Computed values

compound; system; functional; remark; result
α-cristobalite SiO2(101) with 4.9 Q³ silanols/nm²; "C atom (in C13H17O4Zr; bonded to 3 C and Zr) of the adsorbed product of the step O-Zr(MeCp)2(OMe)* + O3 → O-Zr(MeCp)(OMe)(MeCpO3)* (earlier: Zr(MeCp)2Me(OMe) binds at O-H and loses Me as CH4), 0.61 nm⁻² coverage"; r2SCAN ΔSCF on r2SCAN+rVV10 geometries; "its lab check passed, but had no case like this; the product may have lower forms"; core-level C 1s binding energy (from the vacuum level of the adsorbate-free surface, calibrated to one measured line) 290.84 eV
clean m-HfO2(001); "surface Hf atom (bonded to 6 O and H; 1.0 Å below the adsorbate-free surface's top heavy atom) beside reacted Si2H6 (split into H5Si2 (on Hf and O) and H (on Hf)), 0.95 nm⁻² coverage"; PBEsol ΔSCF on r2SCAN+rVV10 geometries; "its lab check passed, but had no case like this; the surface is metastable, as it has a lower form; its calibration, in a metal, may not carry over; other products may be lower; less sure for a transition metal in a compound"; core-level Hf 4f7/2 binding energy (from the vacuum level of the adsorbate-free surface, calibrated to one measured line) 21.53 eV
unsupported (111) nanosheet comprising 6 cationic layers of m-ZrO2 (P21/c); bare, doped with 2 N for O and 1 O vacancy per 49 Å² cell, dopants in the outermost cation layer; r2SCAN on r2SCAN+rVV10 geometries; not checked against measurements; "solution energy (taking up NH3 and giving off H2O) 2.652 eV per N; change on doping in the vacuum-level step (face near the dopants minus far face) -0.68 eV"
bare buckled-dimer Si(100)-p(2×2) surface; "band of the antisymmetric N-C stretch of CH3 bonded to N (the highest in wavenumber of 3 such; one mode per cell) at the reacting site after the step HfCp(NMe2)3 → Hf(C5H5)(NMe2)2* + NMe2*, cell area 1.2 nm²"; r2SCAN+rVV10; the product may have lower forms; "mean length of the stretching bonds 1.452 Å; Cartesian force constant between the bond's two atoms (along the bond) 20.0 eV/Å²"